Formula & System & Functional & Remark & Result \\
\hline
OH-terminated amorphous SiO$_2$ (4.1 OH nm⁻²) & reaction O-H* + Hf(OtBu)4 → O-Hf(OtBu)3* + tBuOH (Hf(OtBu)4 = tetrakis(tert-butoxo)hafnium) at a full inhibitor layer of (dimethylamino)trimethylsilane (bound by SiMe3(NMe2) + H* → SiC3H9* + C2H7N; 2.8 per nm²), surface cell area 1.45 nm² & rev-vdW-DF2//r²SCAN+rVV10 & not checked against measurements; from a constrained structure, not a true saddle; one patch of a glass that a learned potential made; the slab has a lower form & transition-state energy (relative to the separated reactants) 1.70 eV; activation barrier (from the adsorbed state) 2.45 eV \\
TiN (100), bare & reaction [C4H9N]H* + Ru(EtCp)2 → [C4H9N]Ru(EtCp)* + EtCpH (Ru(EtCp)2 = bis(ethylcyclopentadienyl)ruthenium) at a full inhibitor layer of butylamine (bound by BuNH2 → C4H10N* + ½ H2; 5.6 per nm²), less one molecule per cell,, surface cell area 1.78 nm² & rev-vdW-DF2//r²SCAN+rVV10 & not checked against measurements; a lower path may exist; from a constrained structure, not a true saddle & transition-state energy (relative to the separated reactants) 5.73 eV; activation barrier (from the adsorbed state) 6.51 eV \\
amorphous HfO2 with 6.7 OH per nm² & reaction [CH3S]* + HfCp(NMe2)3 → NMe2* + [CH3S]Hf(C5H5)(NMe2)2 (HfCp(NMe2)3 = (cyclopentadienyl)tris(dimethylamido)hafnium) at a full inhibitor layer of methanethiol (bound by MeSH + OH* → CH3S* + H2O; 3.3 per nm²), 1.19 nm² cell & rev-vdW-DF2//r²SCAN+rVV10 & not checked against measurements; from a constrained structure, not a true saddle; one patch of a glass that a learned potential made; the true top may be higher & transition-state energy (relative to the separated reactants) -0.31 eV; activation barrier (from the adsorbed state) 0.57 eV \\
amorphous Si$_3$N$_4$ with 4.3 NH$_2$ and 4.3 NH per 100 Å² of surface & reaction N-H* + HfCl4 → N-HfCl3* + HCl at a full inhibitor layer of 1,2-ethanedithiol (bound by ethanedithiol + NH2* → C2H5S2* + NH3; 3.4 per nm²), less one molecule per cell,, surface cell area 1.16 nm² & optB88-vdW//r²SCAN+rVV10 & not checked against measurements; a lower path may exist; an unconfirmed saddle; its edge-sharing tetrahedra may be unusually reactive; one patch of a glass that a learned potential made; the reference layer relaxed to a lower form; the slab has a lower form & transition-state energy (relative to the separated reactants) 0.27 eV; activation barrier (from the adsorbed state) 1.52 eV; shift of the transition-state energy by the inhibitor (inhibited less uninhibited surface, each at its best site) 1.50 eV \\
bare Mo(110) slab & reaction Ru(tmm)(CO)3 → Ru(tmm)(CO)2* + CO* (Ru(tmm)(CO)3 = tricarbonyl(trimethylenemethane)ruthenium) at a full inhibitor layer of aniline (bound by aniline → C6H6N* + ½ H2; 2.6 per nm²), surface cell area 1.54 nm² & r²SCAN+rVV10 & not checked against measurements; from a constrained structure, not a true saddle; the inhibitors move aside, over an unknown barrier; the top may be a constrained point on the way into the layer & transition-state energy (relative to the separated reactants) 0.60 eV; activation barrier (from the adsorbed state) 1.14 eV; shift of the transition-state energy by the inhibitor (inhibited less uninhibited surface, each at its best site) 5.95 eV \\
OH-terminated amorphous TiO$_2$ (4.1 OH nm⁻²) & reaction Ru(tmm)(CO)3 → Ru(tmm)(CO)2* + CO (Ru(tmm)(CO)3 = tricarbonyl(trimethylenemethane)ruthenium) at a full inhibitor layer of butanethiol (bound by BuSH + OH* → C4H9S* + H2O; 2.7 per nm²), less one molecule per cell,, surface cell area 1.46 nm² & ωB97M-V//r²SCAN+rVV10 & not checked against measurements; from a constrained structure, not a true saddle; one patch of a glass that a learned potential made & transition-state energy (relative to the separated reactants) 1.26 eV; activation barrier (from the adsorbed state) 1.94 eV \\
bare Ru(0001) slab & reaction Ru(tmm)(CO)3 → Ru(tmm)(CO)2* + CO* (Ru(tmm)(CO)3 = tricarbonyl(trimethylenemethane)ruthenium) at a full inhibitor layer of acetic acid (bound by AcOH → C2H3O2* + ½ H2; 7.6 per nm²), surface cell area 1.57 nm² & rev-vdW-DF2//r²SCAN+rVV10 & not checked against measurements; a surface atom is drawn up, over an unknown barrier; from a constrained structure, not a true saddle; its electronic state is in doubt; other bonds change too & transition-state energy (relative to the separated reactants) 6.02 eV; activation barrier (from the adsorbed state) 6.32 eV; shift of the transition-state energy by the inhibitor (inhibited less uninhibited surface, each at its best site) 9.36 eV \\
a-Al$_2$SiO$_5$ & reaction Si-O + NH3 → Si-NH2 + H-O of one molecule with one Si-O bond, for cleavage of an individual 1.61 Å Si–O bond chosen for a low-lying transition state, target Si bearing 4 O, departing O shared by 1 Si and 1 Al, bridging angle 122° & r²SCAN on r²SCAN+rVV10 geometries & barely checked against measurements; a learned potential made the glass; other bonds change too; probably about 0.2 eV too low, to judge by coupled cluster on molecules; the search is unsure in glasses with a metal; the attacked bond doesn't fully break & transition-state energy (relative to the free gas and the empty glass) 0.81 eV \\